grain-boundary Pd in bcc Mo, S3 (112)[11̄0] symmetric tilt boundary, Mo-site substitution at the loosest site, GB area per solute 0.73 nm² by r2SCAN (remark: this method missed its lab check) => segregation energy from a substitutional site in bulk Mo (negative if bound) -0.43 eV